First-principles data

compound & space group & theory & directionally averaged hole effective mass (harmonic mean) [m0] \\
\hline
GaCsPH & P3m1 & r2SCAN & 0.685 \\